Calculated properties

According to LDA, the (311) face of nickel (Ni) (d$_{slab}$ = 14.5 Å) has a density of states within about 0.2 eV of the Fermi level of 1.703 states/eV per atom, a spin polarisation near the Fermi level of -77.90 % and a largest spin moment on one atom of 0.684 μB.